Task: estimate the HSE06 on r2SCAN geometries result for an O atom (bonded to 2 In and 1 Ga at 1.82 to 2.14 Å) in amorphous InGaZnO4 of low density (5.24 g/cm³) (defect-free, quenched sample 7) (remark: such values missed their lab check; a learned potential made the glass).
Answer: NQCC C_Q for ¹⁷O 6.13 MHz

Q: What does r2SCAN+rVV10 on r2SCAN geometries give for one impact of a neutral 15 eV He atom on bare W(100) (incident along the normal, on a line that passes 1.46 Å from W at the top and 1.59 Å from W at the top, slab at 0 K) (remark: not checked against measurements; one trajectory, not a mean; too near zero to tell its sign)?
A: The total-energy difference, final state (relaxed slab, departed species at rest) minus initial state (undisturbed slab, free projectile) is 0.00 eV.

Task: estimate the optB88-vdW//rev-vdW-DF2 result for the elementary step MoO(CH$_{3}$)F$_{3}$* + H* → MoOF$_{3}$* + CH$_{4}$* on Mo(110) (remark: the same calculation in rev-vdW-DF2 missed its lab check; only an estimate, as no saddle converged).
Answer: activation energy relative to the separately adsorbed reactants 1.29 eV

Task: estimate the r²SCAN result for Ag diffusing interstitially in Ti$_{2}$N (P4$_{2}$/mnm).
Answer: local magnetic moment on Ag in the most stable configuration 0.0 μ_B, defect-induced volume change upon relaxation, lowest-energy state 15.5 Å3, shortest Ag-Ti distance in the lowest-energy state 2.36 angstrom and shortest Ag-N distance in the lowest-energy state 2.65 angstrom

Q: What does PW6B95-D3(BJ)//ωB97X-D3(BJ) give for the product complex of the gas-phase silylation Cu(iPr-amd) + SiH4 → Cu(SiH3) + HiPr-amd (singlet; HiPr-amd: N,N'-diisopropylacetamidine, iPr-amd: N,N'-diisopropylacetamidinate) (remark: not checked against measurements)?
A: The enthalpy minus the summed enthalpies of the isolated reactants, all at 298 K is -153.2 kJ mol⁻¹.

Q: What does r²SCAN give for a Ga atom (bonded to 4 O; 3.43 Å from the defect) at an O vacancy holding two H (charge 0; as two H on metals; the missing O was bonded to 3 Ga; nearest metals Ga at 1.6 Å, Ga at 2.0 Å, Ga at 2.1 Å, Ga at 3.5 Å and Ga at 3.5 Å) in a-GaZnO (Ga:Zn = 5:1) (remark: not checked against measurements; a learned potential made the glass; with the core hole its sign may differ)?
A: The initial-state ΔBE(Ga 1s) vs. the Ga mean in the defect-free film is -0.35 eV and the initial-state ΔBE(Ga 1s) vs. the same atom without the defect is 0.08 eV.

Q: What does r2SCAN+rVV10 give for originally bare AlN(10$\bar{1}$0) in which 6.5 N per nm² were replaced by 3 F apiece (0.93 nm² cell) (remark: a rebuilt layer, which a real surface needn't reach)?
A: The mean atoms-in-molecules (AIM) charge by Bader partitioning for added F with Al coordination number 2 is -0.91 e and the average F–Al bond length of added F bonded to 2 Al is 1.823 angstrom.

Q: What does RPBE give for one adsorbed Ru atom on an Rh(100) substrate (remark: the same calculation in r2SCAN+rVV10 missed its lab check on barriers; functionals disagree on its spin)?
A: The surface migration energy by the hopping mechanism, easiest direction is 0.932 eV and the barrier for replacement of a surface-layer atom by the adatom (exchange process) is 0.920 eV.

Q: What does r²SCAN give for the $\mathrm{H_{i}}$-$\mathrm{Ge_{Al}}$ complex in α-Al$_{2}$O$_{3}$ (R$\bar{3}$c) (charge -1, C3 symmetry, local vibrational mode: the highest of 2, mainly a stretch of Ge-H)?
A: The kinetic energy distribution (KED) fraction for the H atom in the defect is 0.99 and the inclination to the c axis of the motion of the hydrogen atom in the defect is 0 deg.

Task: estimate the LAK on r2SCAN geometries result for a Ga atom (bonded to 4 O at 1.79 to 1.95 Å) in amorphous indium gallium zinc oxide with an atomic ratio of In:Ga:Zn = 3:1:2 (defect-free, quenched sample 4) (remark: such values missed their lab check; a learned potential made the glass).
Answer: ⁷¹Ga quadrupolar coupling constant C_Q 24.5 MHz

Task: estimate the GGA-PBEsol result for the band of the C-H stretch of CH bonded to three C (4 modes per cell) at the reacting site after the step C-H* + MoO2Cl2 → C-MoO2Cl* + HCl on diamond(111), with one H on each top C atom (0.9 nm² cell) (remark: the product may have lower forms).
Answer: harmonic vibrational frequency (intensity-weighted average) 2927 1/cm

Task: estimate the PBE0-D3(BJ)//ωB97X-D3(BJ) result for the gas-phase dissociative electron attachment e⁻ + Co(SiCl3)(CO)2 → Co(CO)2⁻ + SiCl3 (remark: not checked against measurements; a ground state's spin is unsure).
Answer: thermochemical threshold at 0 K 1.28 eV

Q: What does r2SCAN-D4//ωB97X-D3(BJ) give for the gas-phase ion-pair formation e⁻ + Y(EtCp) → Y⁺ + EtCp⁻ + e⁻ (remark: not checked against measurements; a ground state's spin is unsure)?
A: The thermochemical threshold at 0 K is 8.21 eV.

Task: estimate the scalar-relativistic r2SCAN result for a neutral Zr atom interacting with a neutral Sn atom in vacuum (lowest electronic state found, spin-unrestricted).
Answer: net number of unpaired spins at a separation of 2.4 Å 4

Q: What does r2SCAN+rVV10//rev-vdW-DF2 give for IrCp(CO) adsorbed on Si-terminated IrSi(011) (axes b < a < c) (remark: the same calculation in rev-vdW-DF2 missed its lab check; some starts fell apart, so it may be short-lived)?
A: The formation energy referenced to solid Ir and gas-phase CH$_{4}$, H$_{2}$O and H$_{2}$ is 7.19 eV.

Q: What does ωB97X-D3(BJ) give for gaseous RuFCl3 (name: trichlorofluororuthenium) (remark: a ground state's spin is unsure)?
A: The d(Ru–F) is 1.809 angstrom, the r(Ru-Cl) (center to ligand) is 2.167 angstrom, the Cl–Ru–Cl valence angle is 104 deg, the smallest Cl–Ru–F bond angle is 114 deg and the largest chlorine–ruthenium–fluorine bond angle is 115 deg.

Task: estimate the optB88-vdW//rev-vdW-DF2 result for the fragmentation of surface-bound MoO$_{2}$(NH$_{2}$)Br$_{2}$ into surface-bound MoO$_{2}$Br$_{2}$ and NH$_{2}$ on the (001) face of beta-Mo$_{2}$N terminated by molybdenum and nitrogen (remark: the same calculation in rev-vdW-DF2 missed its lab check; further bonds break past the saddle).
Answer: energy barrier for the surface reaction from the adsorbed initial state 0.56 eV

Q: What does transition-state theory on ωB97M-V//r2SCAN+rVV10 give for the reaction Ru(dmpd)* + H2 → RuH(dmpd)* + H* (with that H on an atom that held the fragment) on amorphous SiO2 with 4.1 OH per nm², carrying the product of O-H* + Ru(dmpd)2 → O-Ru(dmpd)* + Hdmpd (1.45 nm² cell, gas at 10 Pa) (remark: not checked against measurements; one patch of a glass that a learned potential made; the precursor's own reaction is doubtful; the product can fall back, so it assumes a further step that takes 1 s; the slab has a lower form)?
A: The log₁₀ of the net reaction rate per surface site (s⁻¹) at 150 °C, side reactions ignored is -9.0, the log₁₀ of the net reaction rate per surface site (s⁻¹) at 250 °C, side reactions ignored is -9.3, the log₁₀ of the net reaction rate per surface site (s⁻¹) at 350 °C, side reactions ignored is -9.5 and the log₁₀ of the net reaction rate per surface site (s⁻¹) at 450 °C, side reactions ignored is -9.6.

Task: estimate the RPBE + a wind-force scattering model result for the exchange of a solute Al atom with a neighboring Nb vacancy in Nb (Im$\bar{3}$m) (2.86 Å jump with fractional vector 0.5, 0.5, 0.5) (remark: the same calculation in r2SCAN missed its lab check; its sign is often wrong in transition metals).
Answer: wind effective valence times resistivity, K, with the current parallel to the atomic jump (negative sign for a wind force along the electron flow) 65 micro-ohm cm

Q: What does transition-state theory on optB88-vdW//r2SCAN+rVV10 give for the reaction MoCl5 → MoCl4* + Cl* at a full inhibitor layer of pyrrole (bound by pyrrole → C4H4N* + ½ H2; 3.9 per nm²), less one molecule per cell, on bare TiN(100) (1.78 nm² cell, gas at 10 Pa) (remark: not checked against measurements; from a constrained structure, not a true saddle; the inhibitors move aside, over an unknown barrier; the product can fall back, so it assumes a further step that takes 1 s; with estimated vibrations)?
A: The log₁₀ of the net reaction rate per surface site (s⁻¹) at 250 °C, side reactions ignored is 4.0, the log₁₀ of the net reaction rate per surface site (s⁻¹) at 400 °C, side reactions ignored is 3.4 and the log₁₀ of the net reaction rate per surface site (s⁻¹) at 550 °C, side reactions ignored is 2.4.

Task: estimate the r2SCAN+rVV10 result for an unsupported 6-cation-layer ZrO$_{2}$ (001) slab cleaved from the antipolar Pbca phase (indexed on a 10.1 × 5.3 × 5.1 Å cell, with 5 H2O taken up on each face per 53 Å² cell) (remark: not checked against measurements; some molecules are loosely bound and turn easily; sensitive to the arrangement of H; the k-mesh can miss a band edge).
Answer: E$_{EA}$ from the bulk CB edge on the high-vacuum-level side of the film 2.24 eV and electron affinity χ of the lower-E$_{vac}$ face, referenced to the bulk conduction band minimum 1.20 eV

Task: estimate the LC-ωPBE-D3(BJ)/SMD//B3LYP-D4 result for the Si–O bond-breaking reaction between H2O and the organosilicate low-k model compound Si(CH$_{3}$)$_{2}$(OH)-OSiH$_{3}$ in the aqueous phase (3 further explicit waters, in pure water, associative path) (remark: this method missed its lab check; the change with temperature is unreliable).
Answer: log10 of the pseudo-first-order Eyring rate constant per bond in s⁻¹ at 80 °C in pure water -7.9 and log10 of the pseudo-first-order Eyring rate constant per bond in s⁻¹ at 160 °C in pure water -5.8

Task: estimate the r2SCAN with HSE06 band edges result for interstitial Ni in 4H-SiC (P63mc) (remark: a lower state may be missing; less sure for a partly filled d or f shell; the host's gap may be too narrow).
Answer: (0/+1) thermodynamic transition level above the valence band edge 0.69 eV and (0/+1) thermodynamic transition level below the conduction band edge 2.44 eV

Q: What does HSE give for the $\mathrm{N_{i}}$ defect in B$_{4}$C (Cm) (remark: a lower state may be missing; this method missed its lab check)?
A: The most positive thermodynamically stable charge state is 0.00 e and the q$_{min}$ (lowest stable charge state) is -1 e.